MoNi5Al4 [P4/mmm], (001)-plane biaxial strain: +0.5% / MVS / electronic density of states near the Fermi level (within about 0.2 eV): 0.605 states/eV per atom
Ir3PtAl4 [R-3m] / vdW-DF-cx / electronic density of states near the Fermi level (within about 0.2 eV): 0.715 states/eV per atom
Ba2PdHg3Ga4 [P-4m2] / DFT-PBEsol / electronic density of states near the Fermi level (within about 0.2 eV): 0.486 states/eV per atom
Ni2AuSn [F-43m] / DFT-PBEsol / electronic density of states near the Fermi level (within about 0.2 eV): 0.595 states/eV per atom / average band velocity magnitude at EF: 6.013 10⁵ m/s
NiGe [P213], +1% uniaxial strain along [111] / DFT-r2SCAN (remark: doubtful: the average over energy may be far from the value at the Fermi level itself, and can even change the other way) / electronic density of states near the Fermi level (within about 0.2 eV): 0.384 states/eV per atom
TaSi3C2Ge2 [P-4m2] / DFT-PBEsol (remark: doubtful) / electronic density of states near the Fermi level (within about 0.2 eV): 0.314 states/eV per atom
Fe4IrMnSi2 [P-4m2] / DFT (LDA) / electronic density of states near the Fermi level (within about 0.2 eV): 0.993 states/eV per atom / spin polarisation of the electronic states near the Fermi level: 41.29 % / maximum local spin moment: 2.301 μB / μ_orb of the most magnetic element: 0.037 μB
GeCSn6 [Cmm2] / DFT-PBEsol (remark: doubtful) / electronic density of states near the Fermi level (within about 0.2 eV): 0.250 states/eV per atom
UNi2P2 [I4/mmm], ε_[110] = +2.25%, uniaxial / DFT-HSE06 / electronic density of states near the Fermi level (within about 0.2 eV): 0.285 states/eV per atom / spin polarisation of the electronic states near the Fermi level: 22.66 % / maximum local spin moment: 2.042 μB
cubic TiC / DFT (LDA) / electronic density of states near the Fermi level (within about 0.2 eV): 0.153 states/eV per atom / average band velocity magnitude at EF: 5.508 10⁵ m/s
LuZrFeGe2 [C2/m] / DFT-r2SCAN / electronic density of states near the Fermi level (within about 0.2 eV): 0.609 states/eV per atom
NiPd4In [Cmmm] / vdW-DF-cx / electronic density of states near the Fermi level (within about 0.2 eV): 0.935 states/eV per atom / spin polarisation of the electronic states near the Fermi level: -44.33 % / maximum local spin moment: 0.484 μB
L12 TiRh3, (110)-plane biaxial strain: +1.2% / MVS (remark: doubtful: the k-mesh, or the interpolation on it, may be too coarse) / electronic density of states near the Fermi level (within about 0.2 eV): 0.964 states/eV per atom
HfTa2Fe3 [P4/mmm], same cell size and shape as NbTa2Fe3 / DFT (LDA) / electronic density of states near the Fermi level (within about 0.2 eV): 0.828 states/eV per atom / spin polarisation of the electronic states near the Fermi level: 63.54 % / maximum local spin moment: 0.841 μB
Nb4Au [Fmmm], +2.4% uniaxial strain along [001] / BLYP / electronic density of states near the Fermi level (within about 0.2 eV): 0.873 states/eV per atom
NiPd2Fe [P4/mmm], +1% biaxial strain in the (001) plane / DFT (LDA) / electronic density of states near the Fermi level (within about 0.2 eV): 0.890 states/eV per atom / average band velocity magnitude at EF: 2.671 10⁵ m/s / spin polarisation of the electronic states near the Fermi level: -66.17 % / maximum local spin moment: 3.019 μB / MAE per atom (> 0 for easy axis): -0.064 meV atom⁻¹ / magnetocrystalline anisotropy energy per unit volume (positive values favor an easy axis): -0.784 MJ/m³
Zr4Ti2TaBi [Amm2] / DFT-r2SCAN / electronic density of states near the Fermi level (within about 0.2 eV): 1.131 states/eV per atom
Hf6CrSn2 [P-62m], (10-10)-plane biaxial strain: +3.6% / DFT-PBEsol / electronic density of states near the Fermi level (within about 0.2 eV): 0.802 states/eV per atom / strain energy per atom: 20.34 meV atom⁻¹ / average in-plane stress (tensile positive): 4.937 GPa
beta-Sn [I41/amd], +2.4% uniaxial strain along [001] / DFT-PBEsol / electronic density of states near the Fermi level (within about 0.2 eV): 0.471 states/eV per atom / average band velocity magnitude at EF: 12.46 10⁵ m/s / applied uniaxial stress (σ > 0 for tension): 1.641 GPa
Pt / MN15-L / electronic density of states near the Fermi level (within about 0.2 eV): 1.743 states/eV per atom / average band velocity magnitude at EF: 4.210 10⁵ m/s
Ti2Ir2Co2CdGa [P-4m2], same cell size and shape as Ti2Ir2Co2ZnGa / DFT-PBEsol / electronic density of states near the Fermi level (within about 0.2 eV): 0.440 states/eV per atom / spin polarisation of the electronic states near the Fermi level: 63.13 % / isotropic shear modulus μ (Hill approximation): 48.84 GPa / Young's modulus (Voigt–Reuss–Hill average): 138.2 GPa / single-crystal elastic constant C11: 401.1 GPa / single-crystal elastic constant C12: 140.5 GPa
La2Au6Al [P-3m1], ε_[0001] = +0.8%, uniaxial / DFT-PBEsol / electronic density of states near the Fermi level (within about 0.2 eV): 0.453 states/eV per atom / strain energy per atom: 0.331 meV atom⁻¹ / applied uniaxial stress (σ > 0 for tension): 0.418 GPa
Mn2RuAuSb2 [P-4m2], +3% [110] uniaxial strain, lateral dimensions fixed / rMS-RPBEl / electronic density of states near the Fermi level (within about 0.2 eV): 0.600 states/eV per atom / spin polarisation of the electronic states near the Fermi level: 12.46 % / maximum local spin moment: 4.027 μB / strain energy per atom: 6.764 meV atom⁻¹ / applied uniaxial stress (σ > 0 for tension): 3.457 GPa
AgSbTe2 [Cmmm], same cell size and shape as AuSbTe2 / vdW-DF3-opt1 / electronic density of states near the Fermi level (within about 0.2 eV): 0.421 states/eV per atom
Rh8Au [I4/mmm], -3% biaxial strain in the (001) plane, other dimensions held / DFT-PBEsol / electronic density of states near the Fermi level (within about 0.2 eV): 1.417 states/eV per atom / strain energy per atom: 52.94 meV atom⁻¹ / average in-plane stress (tensile positive): -22.00 GPa
CuAl2-type Ta2Ni / rSCAN / electronic density of states near the Fermi level (within about 0.2 eV): 0.897 states/eV per atom
Mg2ScAs2 [P-3m1], (10-10)-plane biaxial strain: -1% / vdW-DF-cx / electronic density of states near the Fermi level (within about 0.2 eV): 0.446 states/eV per atom
Sc6In2N [Fm-3m], +3% biaxial strain in the (111) plane / HSE12 / electronic density of states near the Fermi level (within about 0.2 eV): 0.706 states/eV per atom
RbOsOBr4 [C2/m] / TASK (remark: doubtful: the average over energy may be far from the value at the Fermi level itself, and can even change the other way) / electronic density of states near the Fermi level (within about 0.2 eV): 0.848 states/eV per atom
Sc3Au2In [P4/mmm] / HSE12s / electronic density of states near the Fermi level (within about 0.2 eV): 0.448 states/eV per atom
HgSb2 [P-3m1] / DFT (LDA) / electronic density of states near the Fermi level (within about 0.2 eV): 0.341 states/eV per atom / average band velocity magnitude at EF: 7.996 10⁵ m/s
Zr2Ti2CN3 [R3m], +2.4% [0001] uniaxial strain, lateral dimensions fixed / DFT-PBEsol / electronic density of states near the Fermi level (within about 0.2 eV): 0.346 states/eV per atom / strain energy per atom: 8.695 meV atom⁻¹ / applied uniaxial stress (σ > 0 for tension): 10.90 GPa